Computed values

With harmonic transition-state theory on rev-vdW-DF2, we obtain for bond scission in adsorbed SiHSiH to give 2 SiH* on Ru(101̄1) (remark: this method missed its lab check on barriers) a log10 of the reverse rate constant in s⁻¹ at 300 °C, per site at unit coverages of 6.0. Calculations on Mo(CH₃)Cl₄(a) → MoCl₄(a) + CH₃(a) on the molybdenum (110) surface with harmonic transition-state theory on RPBE//rev-vdW-DF2 (remark: only an estimate, as no saddle converged; a reactant or product has no intact minimum) yield a log10 of the reverse rate constant in s⁻¹ at 300 °C, per site at unit coverages of -1.0. With harmonic transition-state theory on r²SCAN+rVV10//rev-vdW-DF2, we obtain for MoOI₂(ads) → MoOI(ads) + I(ads) on hexagonal MoSi₂(101̄1) (Si termination) (remark: the same calculation in rev-vdW-DF2 missed its lab check on barriers; the surface itself rearranges; the barrier may be too low, as DFT didn't follow the whole path) a log10 of the reverse rate constant in s⁻¹ at 300 °C, per site at unit coverages of 5.8. Calculations on H–H bond cleavage (H₂* → 2 H*) on Rh(111) at a Cp precoverage of 2.5 per nm² (in-plane cell area 1.57 nm²) with harmonic transition-state theory on rev-vdW-DF2 (remark: this method missed its lab check on clean surfaces' barriers) yield a log10 of the reverse rate constant in s⁻¹ at 300 °C, per site at unit coverages of 7.6 and a decadic logarithm of the reactive sticking coefficient at 300 °C in the absence of blocking by the layer of -0.2. Calculations on the reaction Cu(Me-amd)* → Cu* + Me-amd* on Al-terminated θ-CuAl2(001) (Me-amd: N,N'-dimethylacetamidinate) with harmonic transition-state theory on rev-vdW-DF2 (remark: this method missed its lab check on barriers; the surface itself rearranges; no saddle, as the path falls straight to the products) yield a log10 of the reverse rate constant in s⁻¹ at 300 °C, per site at unit coverages of 6.5. Calculations on the dissociation of Al(CH₃CH(CH₂)CH₃)2(Cp)* into Al(CH₃CH(CH₂)CH₃)(Cp)* and CH₃CH(CH₂)CH₃* on Al/Co-terminated CoAl(110) with harmonic transition-state theory on optB88-vdW//rev-vdW-DF2 (remark: the same calculation in rev-vdW-DF2 missed its lab check on barriers; the program warned about an electronic state) yield a log10 of the reverse rate constant in s⁻¹ at 300 °C, per site at unit coverages of 4.4. With harmonic transition-state theory on RPBE//rev-vdW-DF2, we obtain for the reaction SiH2Cl2* → SiH2Cl* + Cl* on Si-terminated C54-TiSi2(111) precovered with 17.6 Ti per nm² (1.36 nm² cell) (remark: the program warned about an electronic state; an adsorbed state may be short-lived; no saddle, as the path falls straight to the products; may be too fast, as any rise to the separated fragments isn't counted; a reactant or product has no intact minimum; further bonds break past the saddle) a log10 of the reverse rate constant in s⁻¹ at 300 °C, per site at unit coverages of -19.6.